First-principles data

According to RPBE on rescaled rev-vdW-DF2 geometries, the Al/Ru-terminated RuAl(110) surface covered by a layer of O atoms (θ_O = 10.5 atoms/nm²) (remark: the same calculation in rev-vdW-DF2 missed its lab check on pure metals) has a mean E_ads per O from H2O(g) with release of H2(g), negative for exothermic adsorption of -0.29 eV.

At the rev-vdW-DF2 level, a layer of atomic O on the Si-terminated hexagonal MoSi2(10-11) surface (5.6 O atoms/nm²) (remark: this method missed its lab check on pure metals) shows a mean E_ads per O from H2O(g) with release of H2(g), negative for exothermic adsorption of -1.20 eV.